Computed values

- tetragonal CaLaS2 (P4/mmm), (110) slab, 11.5 Å slab: optB88-vdW (remark: doubtful: it includes the strain energy of another functional's geometry) specific surface energy 0.74 J/m2
- rhombohedral LaMgPd4Sc2 (R-3m), (11-20) slab, 6.8 Å slab: HSE06 (remark: doubtful: it includes the strain energy of another functional's geometry) specific surface energy 1.15 J/m2
- tetragonal GaMnSn (I4/mmm), (001) slab, 6.1 Å slab: HSE06 (remark: doubtful: it includes the strain energy of another functional's geometry) specific surface energy 0.43 J/m2
- RbLi2InCl6 (R-3), (11-20) surface, 9.6 Å film: vdW-DF-C09 (remark: doubtful: it includes the strain energy of another functional's geometry) specific surface energy 0.38 J/m2